Calculated properties

[PBEsol] tetragonal CaRu₄Ge₆ (calcium ruthenium germanide) (I4̄2m, No. 121), (001)-oriented surface, t_film = 9.1 Å (remark: doubtful): work function = 4.78 eV
[r2SCAN] (112̄0)-oriented trigonal La-Zn-In compound La₃ZnIn₂ surface (P3̄m1, No. 164), t_film = 8.1 Å: work function = 3.31 eV
[PBEsol] (0001)-oriented hexagonal Cr-Pd-Cu compound CrPd₃Cu₃ surface (P6₃/m, No. 176), t_film = 8.8 Å (remark: not the ground state): work function = 4.99 eV
[r2SCAN] TaNbSi (tantalum niobium silicide), (110) slab, thickness ≈ 9 Å, indexed as {112} in the underlying tetragonal cell: work function = 3.91 eV
[PBEsol] Sc₂TaNbGe₂ (scandium tantalum niobium germanide), (001) slab, ca. 15 Å thick: work function = 2.73 eV
[rev-vdW-DF2] orthorhombic La₃Pt₃P₂ (lanthanum platinum phosphide) (Cmcm, No. 63), (010)-oriented surface, t_film = 11.0 Å: work function = 3.68 eV
[LDA] BaAu2BiSb (P4/nmm), (100) surface, 7.4 Å film: work function = 3.98 eV
[HSE06] (110)-oriented cubic Ca-Hg-Sn compound Ca₂HgSn surface (Fm3̄m, No. 225), t_film = 8.0 Å: work function = 3.38 eV